According to rigid-ion Morse (force field), MgCo4O5 in I-4m2 has a c44 of 60.63 GPa.